Calculated properties

According to HSE06 + one-dimensional multiphonon theory, Ru on Zn's site in wurtzite ZnO in P63mc (net spin 4 μB at charge +2 and 5 μB at charge +1, in a metastable form at charge +2) (remark: a lower electronic state was found; one vibration describes it poorly; other routes probably dominate; such values missed their lab check badly, and real capture can be far faster) has a direct NMP hole capture cross section, 450 K, charge state +1 of 4.4e-22 cm², a hole trapping coefficient at 300 K via direct multiphonon emission, trap charge state +1 prior to capture of 3.6e-16 cm³/s and an Ea(σp) near 300 K, q = +1 before capture of 0.17 eV. According to HSE06 + one-dimensional multiphonon theory, Ca on Ga's site next to P on N's site in wurtzite GaN in P63mc (net spin 0 μB at charge +1 and 1 μB at charge 0, in a metastable form at charge +1) (remark: it has rearranged away from the named sites; the carrier changes its orbital on the way; one vibration describes it poorly; from an extrapolated curve; other routes probably dominate; such values missed their lab check badly, and real capture can be far faster) has a direct NMP hole capture cross section, 450 K, charge state 0 of 1.6e-19 cm², a hole trapping coefficient at 300 K via direct multiphonon emission, trap charge state 0 prior to capture of 3.9e-14 cm³/s and an Ea(σp) near 300 K, q = 0 before capture of 0.29 eV. At the HSE06 + one-dimensional multiphonon theory level, interstitial Si in diamond cubic Si in Fd-3m (net spin 1 μB at charge +1 and 0 μB at charge 0, in a metastable form at charge 0) (remark: one charge is never the lowest (negative U); one vibration describes it poorly; from an extrapolated curve; near or past the s-wave limit, so it only shows fast capture; such values missed their lab check badly, and real capture can be far faster) shows an electron trapping cross-section at 450 K, direct multiphonon mechanism, trap charge +1 before capture of 4.4e-14 cm².